Task: estimate the AM05 result for tetragonal Sr4CaZn (space group P4/mmm) (-3.6% (001) biaxial strain, out-of-plane dimension fixed).
Answer: calculated bandgap 0.00 eV

Task: estimate the evGW@r2SCAN result for orthorhombic cesium calcium iodide (CsCaI3) (space group Cmcm) (lattice fixed to that of CsPbI3).
Answer: calculated bandgap 6.82 eV

Task: estimate the LDA result for tetragonal NpIr2Ge2 (space group I4/mmm).
Answer: calculated bandgap 0.00 eV

Q: What does DD-r2SCANH give for tetragonal Ba2MoO5 (space group I4mm)?
A: The calculated bandgap is 5.99 eV.

Task: estimate the evGW0@r2SCAN result for Hf2TeSe6 (space group P-31m).
Answer: calculated bandgap 2.12 eV

Task: estimate the r2SCAN result for trigonal TiCo2As2 (space group P-3m1) (uniaxial strain ε = +1% along [1-100]).
Answer: calculated bandgap 0.00 eV

Task: estimate the r2SCAN result for monoclinic LaAu2ScO4 (space group C2/m).
Answer: calculated bandgap 2.65 eV

Task: estimate the HSEsol result for monoclinic MnTaSe3 (space group P2_1/m).
Answer: calculated bandgap 0.00 eV

Task: estimate the PBEsol+DMFT result for orthorhombic La2Ni2Ag (space group Cmmm).
Answer: calculated bandgap 0.00 eV

Q: What does rev-vdW-DF2 give for FeO4 (space group C2/c) (at 1.5 GPa) (remark: doubtful: two programs disagree under rev-vdW-DF2)?
A: The calculated bandgap is 0.60 eV.

Task: estimate the rVV10 result for As2OS2 (space group P4/nmm).
Answer: calculated bandgap 0.21 eV

Task: estimate the r2SCAN result for HgMn6Te7 (space group I-4m2).
Answer: calculated bandgap 0.55 eV

Q: What does r2SCAN+rVV10 give for triclinic C5H13N3O3 (space group P-1) (biaxially strained by -1% in the (001) plane)?
A: The calculated bandgap is 4.18 eV.

Q: What does HSE06 give for tetragonal Ba2OTe (space group P4/nmm) (biaxially strained by -1% in the (001) plane)?
A: The calculated bandgap is 2.64 eV.
In experiments on unstrained Ba2OTe (P4/nmm), the optical gap is 3.0 eV (approximate value).

Task: estimate the r2SCAN result for trigonal NbSiC2 (space group P3m1).
Answer: calculated bandgap 0.00 eV

Q: What does PBEsol+DMFT give for rhombohedral CsCrTe2 (space group R3m)?
A: The calculated bandgap is 0.80 eV.